Relaxed structures from a DFT study of the etch step (*Si)(*SiH)2SiBr + Br(g) → (*SiH)2SiBr2 + *Si• (Br• breaking the Si-Si back bond) on Si(110), with one H on each top Si atom

They can include metastable forms and reference structures, such as a clean host or a free molecule. Learned potentials proposed many of the starting structures, and made any amorphous part.

A slab (Br2H23Si60, net moment 1 μB), relaxed in r2SCAN+rVV10 with the first 24 atoms held:
85
Lattice="11.531 0 0 0 10.8715 0 0 0 25" pbc="T T F"
H 0 0.874 6
H 3.844 0.874 6
H 7.687 0.874 6
H 1.922 3.203 6
H 5.766 3.203 6
H 9.609 3.203 6
H 0 6.309 6
H 3.844 6.309 6
H 7.687 6.309 6
H 1.922 8.639 6
H 5.766 8.639 6
H 9.609 8.639 6
Si 0 0 7.214
Si 3.844 0 7.214
Si 7.687 0 7.214
Si 1.922 4.077 7.214
Si 5.766 4.077 7.214
Si 9.609 4.077 7.214
Si 0 5.436 7.214
Si 3.844 5.436 7.214
Si 7.687 5.436 7.214
Si 1.922 9.513 7.214
Si 5.766 9.513 7.214
Si 9.609 9.513 7.214
Si 0 1.362 9.126
Si 3.845 1.358 9.131
Si 7.686 1.358 9.131
Si 1.923 2.717 9.127
Si 5.765 2.717 9.134
Si 9.607 2.717 9.127
Si 0 6.796 9.127
Si 3.844 6.794 9.127
Si 7.686 6.794 9.127
Si 1.923 8.155 9.128
Si 5.765 8.153 9.126
Si 9.608 8.155 9.128
Si 0 0.008 11.045
Si 1.922 4.073 11.046
Si 9.609 4.073 11.046
Si 0 5.429 11.04
Si 3.844 5.432 11.044
Si 7.687 5.432 11.044
Si 1.919 9.519 11.043
Si 5.765 9.519 11.042
Si 9.612 9.519 11.043
Si 3.843 0.005 11.058
Si 7.687 0.005 11.058
Si 5.765 4.071 11.062
Si 0 1.356 12.973
Si 3.836 1.362 12.984
Si 7.695 1.362 12.985
Si 1.916 2.724 12.973
Si 5.765 2.715 13
Si 9.614 2.724 12.973
Si 0 6.78 12.959
Si 3.833 6.802 12.951
Si 7.697 6.802 12.951
Si 5.765 8.145 12.957
Si 1.91 8.15 12.951
Si 9.621 8.15 12.951
Si 5.765 9.583 14.792
Si 1.923 4.088 14.885
Si 9.607 4.088 14.885
Si 5.765 4.161 14.864
Si 0 5.428 14.883
Si 3.823 5.462 14.874
Si 7.708 5.462 14.875
Si 1.908 9.489 14.873
Si 9.622 9.489 14.873
Si 0 10.849 14.878
Si 3.811 10.846 14.895
Si 7.719 10.847 14.894
H 0 0.845 16.095
H 3.796 0.815 16.123
H 7.735 0.815 16.123
H 1.933 3.214 16.096
H 9.597 3.214 16.097
H 0 6.314 16.085
H 3.835 6.338 16.082
H 7.695 6.338 16.082
H 1.906 8.611 16.081
H 9.624 8.611 16.081
H 5.768 8.653 16.489
Br 5.765 3.007 16.802
Br 5.765 8.125 17.937

A slab (Br2H23Si60, net moment 1 μB), relaxed in r2SCAN+rVV10 with the first 24 atoms held:
85
Lattice="11.531 0 0 0 10.8715 0 0 0 25" pbc="T T F"
H 0 0.874 6
H 3.844 0.874 6
H 7.687 0.874 6
H 1.922 3.203 6
H 5.766 3.203 6
H 9.609 3.203 6
H 0 6.309 6
H 3.844 6.309 6
H 7.687 6.309 6
H 1.922 8.639 6
H 5.766 8.639 6
H 9.609 8.639 6
Si 0 0 7.214
Si 3.844 0 7.214
Si 7.687 0 7.214
Si 1.922 4.077 7.214
Si 5.766 4.077 7.214
Si 9.609 4.077 7.214
Si 0 5.436 7.214
Si 3.844 5.436 7.214
Si 7.687 5.436 7.214
Si 1.922 9.513 7.214
Si 5.766 9.513 7.214
Si 9.609 9.513 7.214
Si 0 1.362 9.126
Si 3.845 1.358 9.132
Si 7.686 1.357 9.132
Si 1.924 2.716 9.127
Si 5.766 2.717 9.134
Si 9.607 2.716 9.127
Si 0 6.797 9.127
Si 3.845 6.794 9.127
Si 7.686 6.794 9.127
Si 1.923 8.155 9.128
Si 5.765 8.154 9.125
Si 9.608 8.155 9.128
Si 0 0.008 11.046
Si 1.922 4.074 11.045
Si 9.609 4.074 11.045
Si 0 5.43 11.04
Si 3.845 5.432 11.044
Si 7.687 5.432 11.044
Si 1.919 9.519 11.043
Si 5.765 9.518 11.042
Si 9.612 9.52 11.043
Si 3.844 0.005 11.059
Si 7.687 0.005 11.059
Si 5.766 4.071 11.062
Si 0 1.358 12.973
Si 3.835 1.361 12.987
Si 7.696 1.361 12.987
Si 1.917 2.725 12.972
Si 5.766 2.713 13
Si 9.614 2.725 12.972
Si 0 6.78 12.959
Si 3.835 6.803 12.951
Si 7.697 6.803 12.951
Si 5.766 8.147 12.958
Si 1.911 8.151 12.951
Si 9.62 8.151 12.951
Si 5.766 9.578 14.799
Si 1.924 4.089 14.885
Si 9.607 4.089 14.885
Si 5.766 4.16 14.863
Si 0 5.429 14.882
Si 3.824 5.462 14.874
Si 7.707 5.462 14.874
Si 1.909 9.49 14.872
Si 9.622 9.49 14.872
Si 0 10.85 14.877
Si 3.814 10.845 14.896
Si 7.717 10.845 14.895
H 0 0.846 16.094
H 3.794 0.814 16.124
H 7.737 0.814 16.123
H 1.934 3.215 16.096
H 9.597 3.215 16.096
H 0 6.315 16.085
H 3.837 6.338 16.082
H 7.694 6.338 16.083
H 1.904 8.611 16.08
H 9.627 8.611 16.08
H 5.762 8.627 16.556
Br 5.765 3.007 16.801
Br 5.76 8.091 17.983

A slab (Br2H23Si60, net moment 1 μB), relaxed in r2SCAN+rVV10 with the first 24 atoms held:
85
Lattice="11.531 0 0 0 10.8715 0 0 0 25" pbc="T T F"
H 0 0.874 6
H 3.844 0.874 6
H 7.687 0.874 6
H 1.922 3.203 6
H 5.766 3.203 6
H 9.609 3.203 6
H 0 6.309 6
H 3.844 6.309 6
H 7.687 6.309 6
H 1.922 8.639 6
H 5.766 8.639 6
H 9.609 8.639 6
Si 0 0 7.214
Si 3.844 0 7.214
Si 7.687 0 7.214
Si 1.922 4.077 7.214
Si 5.766 4.077 7.214
Si 9.609 4.077 7.214
Si 0 5.436 7.214
Si 3.844 5.436 7.214
Si 7.687 5.436 7.214
Si 1.922 9.513 7.214
Si 5.766 9.513 7.214
Si 9.609 9.513 7.214
Si 0 1.361 9.126
Si 3.842 1.356 9.132
Si 7.688 1.356 9.132
Si 1.924 2.716 9.128
Si 5.765 2.71 9.121
Si 9.607 2.716 9.127
Si 0 6.792 9.13
Si 3.844 6.796 9.129
Si 7.687 6.796 9.129
Si 1.921 8.154 9.128
Si 5.765 8.155 9.129
Si 9.61 8.154 9.128
Si 0 0.011 11.049
Si 1.926 4.072 11.048
Si 5.766 4.078 11.038
Si 9.604 4.072 11.048
Si 0 5.422 11.042
Si 3.845 5.431 11.046
Si 7.686 5.431 11.046
Si 1.914 9.514 11.047
Si 5.765 9.52 11.044
Si 9.617 9.514 11.047
Si 3.841 0 11.055
Si 7.69 0 11.055
Si 5.765 2.671 12.899
Si 3.84 1.349 12.995
Si 7.691 1.349 12.995
Si 0 1.378 12.968
Si 1.935 2.722 12.973
Si 9.596 2.722 12.973
Si 0 6.764 12.965
Si 3.853 6.801 12.952
Si 7.677 6.801 12.952
Si 1.911 8.135 12.95
Si 9.62 8.135 12.951
Si 5.765 8.169 12.964
Si 1.948 4.071 14.893
Si 9.582 4.071 14.893
Si 0 5.395 14.882
Si 1.9 9.498 14.856
Si 5.765 9.512 14.892
Si 9.631 9.498 14.856
Si 3.822 10.826 14.89
Si 7.708 10.826 14.889
Si 0 10.865 14.856
Si 3.707 5.634 14.985
Si 7.823 5.633 14.985
H 3.236 6.674 15.949
H 8.294 6.674 15.949
Si 5.765 5.018 15.978
H 0 0.847 16.083
H 3.75 0.786 16.123
H 7.78 0.786 16.123
H 1.96 3.201 16.107
H 9.571 3.201 16.108
H 0 6.277 16.088
H 5.765 8.61 16.083
H 1.862 8.652 16.085
H 9.669 8.652 16.085
Br 5.765 2.841 16.509
Br 5.765 6.076 17.96
